Q: What does r2SCAN+rVV10 give for Li2H4TeO6 (space group C2/m) (metal: Li)?
A: The cathodic limit vs. Li is 2.98 V, the gravimetric lithium storage capacity in the initial reduction step is 111 mAh/g, the oxidative decomposition voltage relative to lithium metal is 3.91 V and the theoretical Li capacity of the first oxidation plateau is 89 mAh/g.

Q: What does r2SCAN give for Ta7Ni3O20 (space group Cmm2) (metal: Li)?
A: The cathodic limit vs. Li is 2.68 V and the gravimetric lithium storage capacity in the initial reduction step is 23 mAh/g.